crystal & symmetry & case & method & work function [eV] \\
\hline
PmCd2Sn (113) surface & #123 & - & r²SCAN & 3.46 \\
HfVGe (112) surface & #129 & - & PBEsol & 4.01 \\
Zr4SiN2 (023) surface & #63 & - & r²SCAN & 3.40 \\
Nb5S8 (10-12) surface & #194 & - & r²SCAN & 4.62 \\
Nb3N (210) surface & #62 & - & r²SCAN & 4.10 \\
L10 PdCd (211) surface & - & - & r²SCAN & 4.19 \\
Fe5Ir (112) surface & #65 & - & r²SCAN & 4.05 \\
Ti5Al2Sn & Fmmm & (100) surface & r²SCAN & 4.36 \\